Computed values

Zr3WRu2Si3 (space group Amm2) by PBE => formation enthalpy -0.83 eV/atom
Bi2SeS2 (space group Pm), atomically thin sheet, 1 monolayer by SevenNet-l3i5+D3(BJ) (machine-learned potential) => cleavage energy E_cl 0.34 J/m²
(010) PdNiGe2 surface (space group Pmc2_1), slab thickness = 5.9 Å by r2SCAN (remark: doubtful: it includes the strain energy of another functional's geometry) => E_surf 1.54 J/m²
CaMg2AsN (space group C2/m) by PBE (remark: doubtful) => total (electronic + ionic) dielectric constant 11.5
ThCr2Si2-type BaRh2As2, neutral Vac_As center, periodic cell with 25 atoms by PBEsol => average outward displacement of the defect's nearest neighbors -0.017 Å, maximum atomic displacement in the host lattice 0.084 Å
CdAl4 (space group R-3m), neutral Al vacancy (next to 9 Al and 3 Cd), 35-atom cell by optB88-vdW (remark: doubtful) => DOS within ~0.4 eV of E_F 0.371 states/eV per atom
BN (space group P-6m2), sheet, 1 layer by PBE (remark: doubtful: it includes the strain energy of another functional's geometry) => formation enthalpy -1.25 eV/atom
Sc5InN6 (space group Cmmm), Ti_Sc center (site 1 of 3), site fraction 1/10 by r2SCAN => substitution energy E_sub 0.78 eV
(100) D022 TaAl3 surface, slab thickness = 3.9 Å by PBEsol => DOS within ~0.2 eV of E_F 1.010 states/eV per atom
Al6AsP5 (space group P31m) by r2SCAN => effective mass of electrons 0.32 mₑ
GaB6As (space group C2), neutral As_i center, periodic cell with 32 atoms by r2SCAN => DOS within ~0.4 eV of E_F 0.126 states/eV per atom
ordered Si0.5Ge0.5 (space group R3m) by PBE => calculated largest gap near E_F 0.453 eV, calculated E_gap (HOMO-LUMO) 0.453 eV [measured: Si0.5Ge0.5 (alloy, amorphous): optical gap = 1.43 eV (film, hydrogenated a-Si,Ge:H, about 50 at.% Ge, magnetron sputtered, Tauc plot)]